NiSi deposition on NiSi(111) (Ni/Si termination) by thermal ALD cycles of NiCl<sub>2</sub>(tmeda)–SiCl<sub>4</sub>–H<sub>2</sub>, doses: 10 Pa for 2 s then 100 Pa for 10 s then 100 Pa for 10 s, with 5 s purges, tmeda: tetramethylethylenediamine by a mean-field microkinetic model on RPBE//rev-vdW-DF2 (worse than guessing on published processes) (remark: this model missed its lab check; growth from the precursor alone may be false; the model has no sink for the precursor's carbon, so any that stays limits growth; some by-products' volatility is assumed; the precursor may be bound too weakly, as this method favours another spin; no growth of NiSi; that may be false, as this functional puts deposition too far uphill) => net GPC (Ni, 100 °C) 0.00 atoms/nm², net GPC (Si, 100 °C) 0.00 atoms/nm²
thermal ALD of NiSi2 on Si-terminated NiSi2(111) from Ni(CH2CHCH2)Cp, then SiH3Cl, doses: 10 Pa for 2 s then 100 Pa for 10 s, with 5 s purges by a mean-field microkinetic model on optB88-vdW//rev-vdW-DF2 (worse than guessing on published processes) (remark: this model missed its lab check; growth from the precursor alone may be false; the model has no sink for the precursor's carbon, so any that stays limits growth; some by-products' volatility is assumed; saturation is unsure, as dense layers rebuild the surface; self-limited growth, off the film's composition, with solid C favoured; not yet steady) => net GPC (Ni, 300 °C) 0.31 atoms/nm², net GPC (Si, 300 °C) 0.14 atoms/nm²
thermal ALD of Ni2Si on Ni-terminated δ-Ni2Si(100) (axes b < a < c) from NiCp2, then SiH3Cl, doses: 10 Pa for 2 s then 100 Pa for 10 s, with 5 s purges by a mean-field microkinetic model on optB88-vdW//rev-vdW-DF2 (worse than guessing on published processes) (remark: this model missed its lab check; the model has no sink for the precursor's carbon, so any that stays limits growth; saturation is unsure, as dense layers rebuild the surface; no growth of Ni2Si, with solid C favoured; that may be false, as this functional puts deposition too far uphill) => net GPC (Ni, 100 °C) 0.00 atoms/nm², net GPC (Si, 100 °C) 0.00 atoms/nm²